Calculated properties

formula	symmetry	functional	remark	result
ZrSi2 on GaSb(110)	-	r2SCAN meta-GGA	-	areal energy density of the interface 0.684 J/m^2
Ag(111) on PbF2(111) (fluorite structure)	-	r²SCAN+rVV10 with HSE06 band edges	-	Schottky barrier Φ_n 2.26 eV
P3121 B2O3(01-11)/P63/mmc WS2(0001) interface	-	r²SCAN+rVV10	-	work of separation 0.253 J/m^2; shortest distance across the interface 2.98 Å; potential step due to the interface dipole -0.0675 eV
Mn4Fe3Al	Immm	r2SCAN meta-GGA	-	density ρ 6.75 g cm⁻³; energy relative to competing phases 42 meV per atom; cohesive energy of the solid 3.87 eV/atom; density of states at the Fermi level 0.53 per eV per atom
Pm-3m FeRh(110)/F-43m NbFeSb(110) interface	-	r²SCAN+rVV10	this method failed a lab check: work of separation	work of separation 3.96 J/m^2
Im-3m Mo(110)/P42/mnm ZnF2(100) interface, fit 3	-	r²SCAN+rVV10 with HSE06 band edges	this method failed a lab check: a barrier's change between two metals on one substrate	Schottky barrier Φ_n 1.53 eV; Schottky barrier Φ_p 4.62 eV
P63/mmc BN(0001)/Pnma SrCO3(100) stack	-	r²SCAN+rVV10 with HSE06 band edges	-	valence band discontinuity ΔE_v (positive if higher in BN) 0.640 eV; conduction band discontinuity ΔE_c (positive if higher in BN) -0.245 eV
P63/mmc Mg(10-11)/P-4m2 AlInAs2(100) [zincblende (110)] interface	-	r²SCAN+rVV10	-	shortest distance across the interface 2.65 Å; potential step due to the interface dipole -0.640 eV
Si0.25Ge0.75–Ge heterointerface, (001) orientation, at the in-plane lattice constant of Si	-	HSE06 + SOC	-	conduction band discontinuity ΔE_c (positive if higher in Ge) 0.118 eV; valence band discontinuity ΔE_v (positive if higher in Si0.25Ge0.75) -0.271 eV; computed band gap E_g of Si0.25Ge0.75 0.608 eV; computed band gap E_g of Ge 0.455 eV
Fm-3m Mg2Si(111)/P21/c La2SiO5(100) stack	-	r²SCAN+rVV10 with HSE06 band edges	-	valence band discontinuity ΔE_v (positive if higher in Mg2Si) 4.15 eV; conduction band discontinuity ΔE_c (positive if higher in Mg2Si) -1.56 eV
Pnma NdRhO3(001)/P4mm BaTiO3(110) stack	-	r²SCAN+rVV10 with HSE06 band edges	4f levels left out	valence band discontinuity ΔE_v (positive if higher in NdRhO3) 1.39 eV; conduction band discontinuity ΔE_c (positive if higher in NdRhO3) 0.370 eV
R-3m Bi2Te2Se(0001) on P63mc CdS(0001)A	-	r²SCAN+rVV10	-	work of separation 0.364 J/m^2; shortest distance across the interface 3.19 Å; potential step due to the interface dipole -0.524 eV
Fm-3m Rb2TeCl6(100)/Immm LiC(011) stack	-	r²SCAN+rVV10 with HSE06 band edges	-	valence band discontinuity ΔE_v (positive if higher in Rb2TeCl6) 0.372 eV; conduction band discontinuity ΔE_c (positive if higher in Rb2TeCl6) -1.20 eV
1L-InSe/1L-Cu2WS4	-	r²SCAN+rVV10 with HSE06 band edges	-	conduction band discontinuity ΔE_c (positive if higher in InSe) -0.221 eV
R-3m CuCrO2(1-102) on I-4 ZnIn2Te4(100)	-	r²SCAN+rVV10 with HSE06 band edges	-	valence band discontinuity ΔE_v (positive if higher in CuCrO2) 0.335 eV; conduction band discontinuity ΔE_c (positive if higher in CuCrO2) 2.15 eV
Re on top of CdS(10-10)	-	r2SCAN meta-GGA	-	areal energy density of the interface 1.26 J/m^2